First-principles data

YAl3N4 (space group Cm), interstitial W, an ordered alloy
functional: HSE
remark: the guest may have taken a host atom's site; this charge state isn't settled
closest tungsten–nitrogen distance, charge state +6: 1.83 Å
closest tungsten–nitrogen distance, charge state +5: 1.86 Å